DFT results

CuAgGeS3 in No. 1; PET-OMAD-S (machine-learned potential); compression modulus 71 GPa
LaPd2Hg2 in No. 69; DFT-PBEsol; compression modulus 96 GPa
SrPtTe in Cmcm; DFT (r2SCAN); compression modulus 67 GPa
InGaS2Se in Cm; DFT-PBEsol; compression modulus 29 GPa
Cs4BeAs2 in No. 166; DFT (r2SCAN); compression modulus 14 GPa
YSc2H3I6 in No. 8; PET-OMat-S+D3(BJ) (machine-learned potential); compression modulus 31 GPa
Zn3Ga5 in No. 166; HISS; compression modulus 65 GPa
Ta4ZnGaC2 in No. 187; DFT-PBEsol; compression modulus 200 GPa
Sc2Co4MgZn in No. 38; MACE-MPA-0 (machine-learned potential); compression modulus 120 GPa
EuRu2Si2 in No. 139; SevenNet-l3i5 (machine-learned potential); compression modulus 123 GPa
CaRuBN in No. 129; DFT-PBEsol; compression modulus 157 GPa
V4Cr4Mo in Cm; SevenNet-l3i5 (machine-learned potential); compression modulus 231 GPa
Y2Hf2Ir3 in R-3m; DFT-PBEsol; compression modulus 121 GPa
TiPdP in No. 62; SevenNet-l3i5 (machine-learned potential); compression modulus 146 GPa
Sc4Ir2Si in R-3m; MACE-MPA-0 (machine-learned potential); compression modulus 106 GPa
Sr8RhAu2 in No. 12; DFT-PBEsol; compression modulus 23 GPa
ScGa2CrO6 in R3; hybrid DFT (HSE06); compression modulus 214 GPa
Mg2InN in R-3m; PET-OMat-S (machine-learned potential); compression modulus 62 GPa
CrZn7Ir in No. 44; SevenNet-0 (machine-learned potential); compression modulus 91 GPa
Tl3InSc4O8 in No. 6; SevenNet-l3i5+D3(BJ) (machine-learned potential); compression modulus 47 GPa
Sr6Sn2O in No. 164; DFT-PBEsol; compression modulus 32 GPa
V5W3 in No. 65; hybrid DFT (HSE06); compression modulus 250 GPa
YSc5SiSe3S2 in No. 8; PET-MAD-S 1.6 (machine-learned potential); compression modulus 82 GPa
In6AlGa3P4As6 in No. 6; MACE-MPA-0 (machine-learned potential); compression modulus 60 GPa